Computed values

[SevenNet-l3i5+D3(BJ) (machine-learned potential)] wolframite-type InNbO4(001), 7.8 Å film: surface energy = 1.4 J/m²